First-principles data

compound	space group	method	remark	magnetic moment [μB per atom]
NaGaO2	Pna21	DFT (r2SCAN)	-	0.00
mercury(II) fluoride (HgF2)	I-4m2	DFT (r2SCAN)	-	0.00
Ba3Tm2O6	C2/m	hybrid DFT (HSE06)	4f moments left out	0.00
TiV3O6	R3	r²SCAN+U	-	0.00
Ta2Ni3Ir2Pt	P21/m	DFT (r2SCAN)	-	0.00
elpasolite Cs2NaBiF6	Fm-3m	DFT-PBE	-	0.00
Li9Si2B2	P-3m1	DFT-PBE	-	0.00
Lu3MgC	Pm-3m	DFT (r2SCAN)	-	0.19
Yb2Au	Pnma	DFT (r2SCAN)	-	0.00
Cu2Co9O11	P-3m1	r²SCAN+U	the magnetic order is undecided	0.00
Si3As2P	Amm2	DFT (r2SCAN)	-	0.00
CaMgSn	Pnma	DFT-PBE	-	0.00
W2RuB2	Cmmm	DFT (r2SCAN)	-	0.00
U2BiSb	R-3m	r²SCAN+rVV10	the magnetic order is undecided	0.00
LuHfHO3	P-1	DFT (r2SCAN)	-	0.00
Cs2LaReO6	Fm-3m	DFT (r2SCAN)	-	0.00
Ba2Mn3CdAs4	C222	DFT (r2SCAN)	-	0.50
Rb2Pt3S4	Fmmm	hybrid DFT (HSE06)	-	0.00
MgVN2	P63/mmc	DFT (r2SCAN)	the magnetic order is undecided	0.00
CsKTeO3	P63	DFT-PBE	-	0.00
ytterbium oxybromide (YbOBr)	P4/nmm	r²SCAN+rVV10	the magnetic order is undecided	0.33
Mn3(PO4)2	R-3m	r²SCAN+U	-	0.00
TlTaKrCl6	F-43m	r²SCAN+rVV10	-	0.00
MgRhGe	P4/nmm	DFT-PBEsol	-	0.00